Crystal	Symmetry	System	Theory	Remark	Result
trigonal CGd2N2O2	P-3m1	-	PBEsol+SOC	-	orientationally averaged effective hole mass (harmonic average) 2.737 m_e; maximum spin magnetic moment on a single atom 6.738 μB; largest absolute orbital contribution to an atom's magnetic moment 0.015 μB
orthorhombic BaF4Mg	Cmcm	+1% uniaxial strain along [010]	r²SCAN	doubtful: two programs disagree under PBEsol	orientationally averaged effective hole mass (harmonic average) 2.594 m_e
trigonal Al4In2P5Sb	P3m1	-	r²SCAN	-	orientationally averaged effective hole mass (harmonic average) 0.290 m_e
orthorhombic Cd3MgS2Te2	Pmm2	-1.6% biaxial strain in the (100) plane	MS2	-	orientationally averaged effective hole mass (harmonic average) 0.317 m_e
scheelite-type BaMoO4	I41/a	+3% uniaxial strain along [100], other dimensions held	HSE06	doubtful	orientationally averaged effective hole mass (harmonic average) 3.478 m_e
MgZrN2	P3m1	-	BLYP	-	orientationally averaged effective hole mass (harmonic average) 0.582 m_e
monoclinic Cu2MgSSe3Si	Cm	+1.6% biaxial strain in the (001) plane	PBEsol	-	orientationally averaged effective hole mass (harmonic average) 0.396 m_e; ΔE vs. the undeformed cell 2.540 meV atom⁻¹; mean in-plane stress (negative in compression) 1.223 GPa
Mg2Pb2Zn3S7	Cm	on the lattice of Mg2Cd2Zn3S7	r²SCAN	-	orientationally averaged effective hole mass (harmonic average) 1.040 m_e